{"formula": "ScPt2In2", "sg": "P-3m1", "case": "(11-20) surface", "xc": "r2SCAN+rVV10", "surface energy [J/m^2]": 1.46}
{"formula": "Cu2MgGeTe4", "sg": "I-42m, #121", "xc": "r2SCAN with independent particles and HSE06's gap, where absorption reaches 1 per μm", "remark": "by direct transitions alone, 0.10 eV above the indirect gap", "threshold energy hν for an absorption coefficient of 1 per micron [eV]": 0.97}
{"formula": "L12 YIn3", "xc": "DFT-r2SCAN", "compression modulus [GPa]": 61}
{"formula": "Mg6SiO8", "sg": "Fm-3m, #225", "xc": "DFT-HSE06", "cell volume per atom [Å^3/atom]": 9.5}
{"formula": "Pb2MgUO6", "sg": "P21/c, #14", "xc": "DFT-r2SCAN", "theoretical density [g cm⁻³]": 9.09, "signed distance to the hull of all other phases (positive above) [meV/atom]": 40, "cohesive energy (E_coh) [eV per atom]": 5.40}
{"formula": "Ag2CdZn3Ga2S8", "sg": "P-4", "case": "temperature: 300", "xc": "r2SCAN+rVV10", "r2SCAN BTE lattice thermal conductivity along c at 300 K [W/m·K]": 2.41}
{"formula": "KSrN4", "sg": "C2/m, #12", "xc": "r2SCAN+rVV10", "ΔEf [eV per atom]": -0.47}
{"formula": "CsCl-type CaHg", "xc": "DFT-r2SCAN", "magnetization M [μ_B/atom]": 0.00}
{"formula": "La(CN2)F", "sg": "Cmcm", "xc": "AMSET without the carriers' screening of phonons (r2SCAN's bands fitted to HSE06's, with spin-orbit coupling)", "electron mobility at 900 K (AMSET) [cm2/V·s]": 3, "(S²σ)_max (n-type, T = 900 K, AMSET) [μW/(cm K²)]": 2.2, "AMSET-predicted Seebeck coefficient α at 900 K for 10¹⁹ cm⁻³ electron doping [uV/K]": -399, "peak dimensionless figure of merit for electron carriers at 900 K with an assumed phonon thermal conductivity κph": 0.17, "AMSET electron mobility along the second-best axis at 900 K [cm2/V·s]": 3, "polar optical phonon scattering rate of electrons in the pure crystal at 900 K [per ps]": 769.0}
{"formula": "alpha-strontium germanate", "case": "gap: G0W0", "xc": "G0W0 from r2SCAN", "computed G0W0 direct quasiparticle gap [eV]": 6.49}
{"formula": "InGa7N8", "sg": "Cm, #8", "xc": "DFT-r2SCAN", "theoretical density [g cm⁻³]": 6.23, "signed distance to the hull of all other phases (positive above) [meV/atom]": 29, "cohesive energy (E_coh) [eV per atom]": 4.32}
{"formula": "SrAgGe", "sg": "P-6m2, #187", "xc": "DFT-r2SCAN", "magnetization M [μ_B/atom]": 0.00}
{"formula": "YMoN2", "sg": "P-1, #2", "xc": "DFT-r2SCAN", "theoretical density [g cm⁻³]": 7.44, "signed distance to the hull of all other phases (positive above) [meV/atom]": 155, "cohesive energy (E_coh) [eV per atom]": 5.99}
{"formula": "wurtzite-kesterite copper zinc silicon sulfide", "xc": "DFT-HSE06", "HSE06 BTE lattice thermal conductivity κL in the best-conducting direction at 300 K [W/m·K]": 5.25}
{"formula": "BaPdGa6", "sg": "P4/mmm, #123", "case": "(102) surface", "xc": "DFT-r2SCAN", "surface energy [J/m^2]": 0.88}
{"formula": "BaCu2GeS4", "sg": "P3121, #152", "xc": "DFT-r2SCAN", "G-modulus [GPa]": 34, "E [GPa]": 86}
{"formula": "Th3Bi2As", "sg": "P-3m1", "xc": "r2SCAN+rVV10", "cell volume per atom [Å^3/atom]": 31.3}
{"formula": "Rb2NiP2", "sg": "Cmcm, #63", "xc": "r2SCAN+rVV10", "magnetization M [μ_B/atom]": 0.00}
{"formula": "TaW", "sg": "Cmmm, #65", "xc": "DFT-r2SCAN", "magnetization M [μ_B/atom]": 0.00}
{"formula": "α-diniobium carbide", "sg": "Pnma, #62", "xc": "linear response in r2SCAN", "total EPC strength": 0.17}
{"formula": "MnCoB3", "sg": "Cmcm, #63", "xc": "DFT-r2SCAN", "magnetization M [μ_B/atom]": 0.00}
{"formula": "In3HfO6", "sg": "R-3, #148", "xc": "DFT-r2SCAN", "compression modulus [GPa]": 150}
{"formula": "InP (indium phosphide)", "case": "(331) surface", "xc": "DFT-r2SCAN", "remark": "may be polar", "surface energy [J/m^2]": 0.98, "observed": "InP (F-43m): surface energy = 0.86 J/m² ((110) face, fracture surface energy)"}
{"formula": "Mg2Al2Se3S2", "sg": "P-3m1", "case": "(0001) surface", "xc": "r2SCAN+rVV10", "surface energy [J/m^2]": 0.12}